Computed values

[GGA-PBEsol] Y3Cu3Al2In (Amm2): formation energy = -0.48 eV/atom
[r²SCAN] zincblende SiGe (F-43m), Re dopant on a Si site, sublattice concentration 1/27: net spin moment of the cell = 1 μB, largest spin moment on one atom = 0.663 μB
[LDA] Cs2PtBi2 (Cmcm): computed band gap = 0.40 eV
[vdW-DF] LaAs5 (P21/m), P dopant on an As site (5-fold site), sublattice concentration 1/30 (remark: doubtful: it includes the strain energy of another functional's geometry): substitution energy = 0.03 eV
[HSE12s] TiGeO4(100) surface (C2/m), film thickness 14.0 Å: computed band gap = 3.97 eV
[GGA-PBEsol] NaZnP (P63/mmc), neutral antisite Zn on the Na sublattice, periodic cell with 24 atoms: computed gap between filled and empty levels = 0.000 eV
[GGA-PBEsol] GST-124 (R-3m), I dopant on a Te site (next to 3 Ge and 3 Te), sublattice concentration 1/16: lattice constant a = 4.277 Å, lattice constant c = 38.78 Å, mean distance from the doped site to its 6 nearest neighbours = 3.251 Å, change in volume per atom = 1.346 %
[GGA-PBEsol] AlSb (Cm): lattice constant a = 13.23 Å, lattice constant b = 3.156 Å, lattice constant c = 7.428 Å, density = 5.072 g/cm³, mean distance to the nearest neighbour = 2.749 Å, β of the conventional cell = 109.6 °; vs measured: AlSb (F-43m): density = 4218 kg/m³, or 4.218 g/cm³ (298 K)
[GGA-PBEsol] PbZrO3 (R-3c): median energy of the optical transitions = 5.913 eV
[mBEEF] RaPtBr5Cl (Cm) (remark: doubtful): mean electron effective mass = 0.49 m_e
[r2SCAN+D4] YbAu2(110) surface (I4/mmm), film thickness 7.8 Å: work function = 3.49 eV
[AM05] Ba3Sn2O7 (I4/mmm), Hf dopant on a Sn site, sublattice concentration 1/4 (remark: doubtful: it includes the strain energy of another functional's geometry): substitution energy = -6.39 eV
[GGA-PBEsol] Hf3RhCo2Al3, film with its surfaces parallel to the (10-10) planes, slab thickness of about 12 Å, indexed in the ordered cell, Hf atoms nearest the surface replaced with Nb: mean distance to the nearest neighbour = 2.506 Å, height between the outermost atoms = 10.25 Å, distance from a replaced site to the nearest atom of the rest of the film = 2.394 Å
[r2SCAN+rVV10] CdCo2F6(10-10) surface (P-31m), film thickness 17.9 Å (remark: doubtful: it includes the strain energy of another functional's geometry): surface energy = 0.99 J/m2
[EAM (force field)] Pd5Au4Ag2(100) surface (P-1), film thickness 9.5 Å: surface energy = 1.55 J/m2
[GGA-PBEsol] KCaBiI6(11-20) surface (P312), film thickness 7.9 Å: surface energy = 0.17 J/m2
[TASK] wurtzite magnesium monosulfide(11-20) surface, film thickness 14.1 Å: electron affinity = 1.00 eV
[HSE] Fr3Cu3As2 (R-3m), neutral H interstitial, 32-atom cell: computed widest gap near the Fermi level = 1.052 eV, computed gap between filled and empty levels = 0.000 eV
[GGA-PBEsol] NaBaSrO6I (F-43m): mean electron effective mass = 0.47 m_e
[HSE03] VSn2PtS7Te (Cm): computed band gap = 0.00 eV
[GGA-PBEsol] Fe2Zr2CSi2 (C2/m), (100) surface, 4.0 Å film: surface energy = 3.09 J/m2
[HSE] BaMgBiH(100) surface (P4/nmm), film thickness 7.1 Å: computed band gap = 1.09 eV
[LDA] ScTiCu4Al2 (P4/mmm), Si dopant on an Al site (14-fold site), sublattice concentration 1/8: density of states within about 0.4 eV of the Fermi level = 0.318 states/eV per atom
[HSE] Al6BAs7 (R3m), Pb dopant on an Al site (site 2 of 6), sublattice concentration 1/24 (remark: doubtful: a missing or small moment may come from starting with too little spin, or none): computed widest gap near the Fermi level = 0.479 eV, computed gap between filled and empty levels = 0.000 eV, net spin moment of the cell = 0.000 μB, largest spin moment on one atom = 0.000 μB
[HSE06+D3] CaBiBS4 (C2/m), sheet, 1 layer: ionization energy = 6.68 eV
[EAM (force field)] Ag4PtCu3 (C2/m): volume = 14.9 Å³/atom
[HSE] Ti3Mo2Pt(110) surface (P4/mmm), film thickness 6.7 Å (remark: doubtful: it includes the strain energy of another functional's geometry): surface energy = 2.35 J/m2
[GGA-PBEsol] ZrNiSi(100) surface (I4/mmm), film thickness 11.1 Å: surface energy = 2.50 J/m2
[rev-vdW-DF2] SbSe2 (P-3m1), two-dimensional crystal, 2 layers thick: density of states within about 0.2 eV of the Fermi level = 0.557 states/eV per atom
[GGA-PBEsol] Hf2CrMn3 (R-3m): density of states within about 0.4 eV of the Fermi level = 1.025 states/eV per atom, spin polarisation near the Fermi level = 20.50 %, largest spin moment on one atom = 0.853 μB
[GGA-PBEsol] Nb2RhCo2 (P4/mbm), Ni dopant on a Rh site, sublattice concentration 1/6: substitution energy = 0.73 eV
[MACE-MPA-0 (machine-learned potential)] Ta2WC3(001) surface (I4/mmm), film thickness 19.8 Å: surface energy = 1.86 J/m2